PBEsol on HSE06 geometries run on bixbyite yttrium(III) oxide, Ni_Y, charge 0, spin 1/2, on the Y site with 6 O at a mean 2.28 Å, about Ci symmetry, nucleus: O with 1 Ni at 2.00 Å and 3 Y at 2.32 to 2.37 Å, 2.0 Å from the atom with the most spin, mean of 2 alike finished: isotropic ¹⁷O hyperfine coupling a = -5.54 MHz, axial ¹⁷O hyperfine coupling b (A∥ = a + 2b) = 0.84 MHz, quadrupole coupling eQVzz/h of ¹⁷O = -5.86 MHz, net spin on the atom (in its Voronoi cell) = -0.007 electrons
PBEsol on HSE06 geometries run on antiferrodistortive strontium titanium oxide, Cr_Ti, charge +1, spin 1/2, about C1 symmetry, nucleus: O with 1 Ti at 1.83 Å, 1 Cr at 2.11 Å and 3 Sr at 2.67 to 2.78 Å, 2.11 Å from the atom with the most spin (remark: some of the distortion may be the host's own) finished: isotropic ¹⁷O hyperfine coupling a = -0.78 MHz, axial ¹⁷O hyperfine coupling b (A∥ = a + 2b) = -1.63 MHz, quadrupole coupling eQVzz/h of ¹⁷O = -1.42 MHz, net spin on the atom (in its Voronoi cell) = 0.010 electrons
r²SCAN on HSE06 geometries run on wurtzite zinc(II) oxide (space group P6_3mc), Ru_Zn, charge 0, spin 2, about Cs symmetry, nucleus: O with 3 Zn at 1.95 to 1.98 Å and 1 Ru at 2.08 Å, 2.08 Å from the atom with the most spin, mean of 2 alike (remark: in a test radical the isotropic part was over 25% off the all-electron value) finished: isotropic ¹⁷O hyperfine coupling a = -16.2 MHz, axial ¹⁷O hyperfine coupling b (A∥ = a + 2b) = -1.20 MHz
PBEsol on HSE06 geometries run on theta-aluminium oxide (space group C2/m), Ga_Al-F_O pair, charge 0, spin 1/2, on the Al site with 4 O at a mean 1.77 Å and the O site with 3 Al at a mean 1.83 Å, about Cs symmetry, nucleus: O with 3 Al at 1.73 to 1.88 Å, 4.11 Å from the atom with the most spin (remark: this charge is never the stable one) finished: isotropic ¹⁷O hyperfine coupling a = -13.9 MHz, axial ¹⁷O hyperfine coupling b (A∥ = a + 2b) = -0.70 MHz, quadrupole coupling eQVzz/h of ¹⁷O = 2.48 MHz, net spin on the atom (in its Voronoi cell) = 0.006 electrons
PBEsol on HSE06 geometries run on monoclinic zirconium oxide, Rh_Zr, charge 0, spin 1/2, about C1 symmetry, nucleus: O with 1 Rh at 1.96 Å and 2 Zr at 2.07 to 2.10 Å, 1.96 Å from the atom with the most spin finished: isotropic ¹⁷O hyperfine coupling a = -0.63 MHz, axial ¹⁷O hyperfine coupling b (A∥ = a + 2b) = 0.89 MHz, quadrupole coupling eQVzz/h of ¹⁷O = -6.05 MHz, net spin on the atom (in its Voronoi cell) = -0.010 electrons
DD-PBE0 on HSE06 geometries run on rutile tin(IV) oxide, Re at the Sn position, charge +2, spin 1/2, about D2h symmetry, nucleus: O with 3 Sn at 2.06 to 2.07 Å, 3.61 Å from the atom with the most spin, mean of 4 alike finished: isotropic ¹⁷O hyperfine coupling a = -0.99 MHz, axial ¹⁷O hyperfine coupling b (A∥ = a + 2b) = -0.30 MHz, quadrupole coupling eQVzz/h of ¹⁷O = 6.71 MHz, net spin on the atom (in its Voronoi cell) = 0.001 electrons
PBEsol on HSE06 geometries run on tetragonal hafnium orthosilicate (HfSiO4) (space group I4_1/amd), Ge_Hf, charge +1, spin 1/2, about C1 symmetry, nucleus: O with 1 Si at 1.57 Å and 1 Hf at 2.08 Å, 2.56 Å from the atom with the most spin finished: isotropic ¹⁷O hyperfine coupling a = -8.75 MHz, axial ¹⁷O hyperfine coupling b (A∥ = a + 2b) = -18.1 MHz, net spin on the atom (in its Voronoi cell) = 0.115 electrons
DD-PBE0 on HSE06 geometries run on bixbyite In2O3 (space group Ia-3), Ga on In's site next to Mg on In's site, charge 0, spin 1/2, on the In site with 6 O at a mean 2.18 Å and the In site with 6 O at a mean 2.19 Å, about C1 symmetry, nucleus: O with 1 Mg at 2.09 Å and 3 In at 2.18 to 2.29 Å, 2.58 Å from the atom with the most spin (remark: a lower, rearranged state exists) finished: isotropic ¹⁷O hyperfine coupling a = -25.7 MHz, axial ¹⁷O hyperfine coupling b (A∥ = a + 2b) = -24.8 MHz, quadrupole coupling eQVzz/h of ¹⁷O = 1.72 MHz, net spin on the atom (in its Voronoi cell) = 0.147 electrons
DD-PBE0 on HSE06 geometries run on orthorhombic hafnium dioxide (HfO2) (space group Pca2_1), O_i-Zr_Hf pair, charge +1, spin 1/2, about C1 symmetry, nucleus: O with 2 Hf at 2.04 to 2.15 Å and 1 Zr at 2.18 Å, 2.44 Å from the atom with the most spin (remark: this charge is never the stable one; the electron may be partly the host's own) finished: isotropic ¹⁷O hyperfine coupling a = -4.87 MHz, axial ¹⁷O hyperfine coupling b (A∥ = a + 2b) = -8.07 MHz, quadrupole coupling eQVzz/h of ¹⁷O = 1.33 MHz, net spin on the atom (in its Voronoi cell) = 0.046 electrons
r²SCAN on HSE06 geometries run on α-quartz SiO2 (space group P3221), S on O's site next to S on O's site, charge +1, spin 1/2, about C2 symmetry, nucleus: O with 2 Si at 1.60 to 1.62 Å, 2.89 Å from the atom with the most spin, mean of 2 alike (remark: in a test radical the isotropic part was over 25% off the all-electron value) finished: isotropic ¹⁷O hyperfine coupling a = -11.0 MHz, axial ¹⁷O hyperfine coupling b (A∥ = a + 2b) = -4.27 MHz
r²SCAN on HSE06 geometries run on ordered Hf0.5Zr0.5O2 (space group Pc), Ta_Hf, polar orthorhombic phase, Hf and Zr in alternate (001) planes, charge -1, spin 1, about C1 symmetry, nucleus: O with 1 Hf at 2.09 Å, 1 Zr at 2.10 Å and 1 Ta at 2.11 Å, 2.11 Å from the atom with the most spin (remark: in a test radical the isotropic part was over 25% off the all-electron value) finished: isotropic ¹⁷O hyperfine coupling a = 0.51 MHz, axial ¹⁷O hyperfine coupling b (A∥ = a + 2b) = 0.77 MHz
DD-PBE0 on HSE06 geometries run on beta-gallia, substitutional vanadium on the gallium site, charge +1, spin 1/2, on the Ga site with 6 O at a mean 2.00 Å, about Cs symmetry, nucleus: O with 2 Ga at 1.87 to 2.01 Å and 1 V at 1.88 Å, 1.88 Å from the atom with the most spin, mean of 2 alike finished: isotropic ¹⁷O hyperfine coupling a = 5.33 MHz, axial ¹⁷O hyperfine coupling b (A∥ = a + 2b) = -5.06 MHz, quadrupole coupling eQVzz/h of ¹⁷O = 3.02 MHz, net spin on the atom (in its Voronoi cell) = 0.004 electrons
r²SCAN on HSE06 geometries run on rutile titania (space group P4_2/mnm), Tc_Ti, charge -2, spin 3/2, about Cs symmetry, nucleus: O with 2 Ti at 1.86 to 1.95 Å and 1 Tc at 2.06 Å, 2.06 Å from the atom with the most spin, mean of 2 alike (remark: this charge is never the stable one; in a test radical the isotropic part was over 25% off the all-electron value) finished: isotropic ¹⁷O hyperfine coupling a = -2.66 MHz, axial ¹⁷O hyperfine coupling b (A∥ = a + 2b) = -1.62 MHz
r²SCAN on HSE06 geometries run on Si2N2O (space group Cmc21), B on Si's site next to O on N's site, charge +1, spin 1/2, about C1 symmetry, nucleus: O with 1 B at 1.35 Å and 1 Si at 1.66 Å, 2.47 Å from the atom with the most spin (remark: in a test radical the isotropic part was over 25% off the all-electron value) finished: isotropic ¹⁷O hyperfine coupling a = -9.03 MHz, axial ¹⁷O hyperfine coupling b (A∥ = a + 2b) = -6.69 MHz
PBEsol on HSE06 geometries run on ZrSiO4 (space group I41/amd), Al on Si's site next to a vacancy of O, charge 0, spin 1/2, about Cs symmetry, nucleus: O with 1 Al at 1.71 Å and 2 Zr at 2.12 to 2.14 Å, 1.71 Å from the atom with the most spin finished: isotropic ¹⁷O hyperfine coupling a = -26.5 MHz, axial ¹⁷O hyperfine coupling b (A∥ = a + 2b) = -7.97 MHz, net spin on the atom (in its Voronoi cell) = 0.055 electrons
PBEsol on HSE06 geometries run on rocksalt magnesia, Sc_Mg-F_O pair, charge +1, spin 1/2, about C2v symmetry, nucleus: O with 6 Mg at 2.09 to 2.10 Å, 4.7 Å from the atom with the most spin, mean of 2 alike finished: isotropic ¹⁷O hyperfine coupling a = -10.4 MHz, axial ¹⁷O hyperfine coupling b (A∥ = a + 2b) = -0.14 MHz, quadrupole coupling eQVzz/h of ¹⁷O = 0.09 MHz, net spin on the atom (in its Voronoi cell) = 0.002 electrons